Simulation summary

crystal & symmetry & case & theory & remark & result \\
\hline
Pu2C3-type lutetium sesquicarbide & - & - & SCAN & - & density of electronic states g(E) within roughly 0.4 eV on either side of the Fermi level 0.290 states/eV per atom \\
SnSbCl & P3m1 & pressurized to 6 GPa & r2SCAN+D3(BJ) & - & atomic volume 26 Å³/atom \\
RuCo$_3$PtSi$_{10}$ & Imm2 & - & rSCAN & doubtful: it includes the strain energy of another functional's geometry & enthalpy of formation -0.4 eV per atom \\
Ga$_3$P$_2$Sb & I-4m2 & same cell size and shape as Ga$_3$As$_2$Sb & PBEsol & - & G$_{VRH}$ 38.60 GPa; VRH-averaged elastic modulus E 90.47 GPa; second-order elastic constant C$_{11}$ 102.6 GPa; second-order elastic constant C$_{12}$ 9.17 GPa; second-order elastic constant C$_{13}$ 26.46 GPa; second-order elastic constant C$_{33}$ 84.33 GPa \\